Simulation summary

Compound & Space group & System & Functional & Remark & Result \\
\hline
BiSbSe$_{3}$S & No. 8 & - & r2SCAN+rVV10 & - & shear modulus 16 GPa; Young's modulus of elasticity 40 GPa \\
AlBe$_{3}$AgO$_{5}$ & No. 166 & - & DFT-HSE06 & - & computed band gap 3.2 eV \\
Ge$_{5}$As$_{4}$P$_{25}$ & No. 2 & - & DD-r2SCANH with spin-orbit coupling & - & computed band gap 0.8 eV \\
Rh$_{2}$GaScO$_{6}$ & No. 146 & - & DFT-r2SCAN & - & shear modulus 75 GPa; Young's modulus of elasticity 201 GPa \\
Ni$_{2}$Ge & No. 189 & - & DFT-r2SCAN & - & bulk modulus 181 GPa \\
WHfTe & No. 129 & - & r2SCAN+rVV10 & - & shear modulus 48 GPa; Young's modulus of elasticity 119 GPa \\
NiZrH$_{3}$ & No. 63 & - & DFT-r2SCAN & - & mass density 6.45 g/cm³; decomposition energy (negative if stable) -99 meV atom⁻¹; E$_{coh}$ 3.95 eV per atom; density of states at the Fermi energy 0.25 per eV per atom \\
BaN4 & P42/mnm & - & DFT-r2SCAN & - & average volume per atom 19 Å³/atom \\
ZrNiGe & P-62m & - & DFT-r2SCAN & - & heat of formation -0.8 eV per atom \\
Ga$_{3}$BN$_{4}$ & No. 8 & - & r2SCAN with independent particles and HSE06's gap, at long wavelengths & - & zero-frequency birefringence at the independent-particle level 0.039; n(0) (IPA) 2.22 \\
Ir$_{6}$Mo$_{2}$ScLi$_{3}$ & No. 71 & - & r2SCAN+rVV10 & - & heat of formation -0.4 eV per atom \\
BeB$_{11}$C$_{3}$ & No. 8 & - & DFT-r2SCAN & - & total magnetic moment per atom 0.0 Bohr magnetons per atom \\
Cm$_{7}$Mo$_{7}$O$_{30}$ & No. 148 & - & r2SCAN+U & the magnetic order is undecided & largest site-resolved magnetic moment 6.62 Bohr magnetons; volume magnetization μ$_{0M}$ 0.97 T; ferromagnetic stabilization energy relative to the lowest competing magnetic order -11 meV per magnetic atom \\
Ir$_{3}$Os$_{3}$SrBa$_{2}$B$_{6}$ & No. 119 & gap: HSE06, wavelength: 248, period: 100, width: 27, height: 150 & r2SCAN, with independent particles & - & film n at 248 nm 2.74; k (film, λ = 248 nm) 1.63 \\
V$_{2}$PdBaK$_{2}$O$_{8}$ & No. 2 & - & r2SCAN+rVV10 & - & heat of formation -2.5 eV per atom \\
Sn$_{2}$Ti$_{5}$H$_{8}$ & No. 123 & - & DFT-r2SCAN & - & total magnetic moment per atom 0.0 Bohr magnetons per atom \\
RuTcY & No. 74 & - & DFT-r2SCAN & - & average volume per atom 18 Å³/atom \\
GaAlO3 & C2/m & temperature: 300 & Boltzmann equation in PET-MAD, on a structure that the potential relaxed and DFT didn't & - & relative coherence contribution to the lattice thermal conductivity at 300 K (BTE, machine-learned potential) 1.28 %; fractional four-phonon scattering rate Γ$_{4}$/Γ$_{tot}$ of heat-carrying phonons at 300 K from the Boltzmann transport equation (BTE) using an ML interatomic potential 3.2 %; phonon MFP at 50% of cumulative κ$_{L}$ at 300 K from the Boltzmann transport equation with an MLIP 62.2 nm; κ$_{L}$ along a at 300 K (MLIP, BTE) 18.40 W/mK; phononic thermal conductivity κ$_{ph}$ parallel to the crystallographic b axis at 300 K from the BTE with a machine learning potential (MLP) 33.68 W/mK; c-axis phonon thermal conductivity κ$_{ph}$ at T = 300 K (Boltzmann transport equation, MLFF) 22.12 W/mK \\
Ti$_{2}$CN & No. 141 & - & DFT-r2SCAN & - & heat of formation -1.5 eV per atom \\
LiGe & No. 141 & - & DFT-r2SCAN & - & shear modulus 32 GPa; Young's modulus of elasticity 80 GPa \\
YCrMoO6 & P1 & - & DFT-r2SCAN & the magnetic order is undecided & largest site-resolved magnetic moment 2.27 Bohr magnetons; volume magnetization μ$_{0M}$ 0.30 T; ferromagnetic stabilization energy relative to the lowest competing magnetic order 0.2 meV per magnetic atom \\
Ir$_{5}$Sc$_{2}$Ge & No. 55 & - & DFT-r2SCAN & - & mass density 15.51 g/cm³; E$_{coh}$ 6.71 eV per atom; density of states at the Fermi energy 0.252 per eV per atom \\
Ag2ZnSiTe4 & I-4 & - & r2SCAN+rVV10 & - & computed band gap 1.1 eV \\
CsErO2 & Pbca & - & r2SCAN+rVV10 & - & mass density 6.18 g/cm³; decomposition energy (negative if stable) 91 meV atom⁻¹ \\